Computed values

Compound & Space group & System & Theory & Remark & ¹¹B Fermi contact term A_iso [MHz] & ¹¹B anisotropic hyperfine constant b (A∥ = a + 2b) [MHz] \\
\hline
BN & F-43m & B on N's site, charge 0, spin 1, about Cs symmetry, nucleus: B with 4 B at 1.59 to 1.74 Å, part of the defect and with the most spin & r2SCAN on HSE06 geometries & the ground state is unsure; in a test radical the isotropic part was over 25% off the all-electron value & 16.9 & -17.6 \\